First-principles data

tetragonal TiZrCa₂O₆ in P4mm; rigid-ion Morse (force field) (remark: without LO-TO splitting); top optical phonon: 1016 cm⁻¹
rhombohedral SnFeS₃ in R3m; vdW-DF-C09 (remark: not the ground state); calculated band gap: 0.00 eV